Calculated properties

Within r²SCAN, AlNi2Nd2 in Immm, #71 is found to have a cell volume per atom of 20.0 Å3/atom.